Computed values

CaAuScSe3 (P2_1/m) | r2SCAN | average volume of calcium atoms by Bader partitioning: 14.0 Å^3 | average volume of gold atoms by Bader partitioning: 21.7 Å^3 | average volume of scandium atoms by Bader partitioning: 10.8 Å^3 | average volume of selenium atoms by Bader partitioning: 30.1 Å^3
Ag2IrF6 (C2/m) | r2SCAN | volume magnetization μ0M: 0.088 T
Ca3Zn2Si3 (Cmcm) | r2SCAN | imaginary part of the interband dielectric function at 3 eV: 12 | imaginary part of the interband dielectric function at 5 eV: 7.0
Ba2SrCa (Pmmm) | r2SCAN | atomic volume: 58 Å³/atom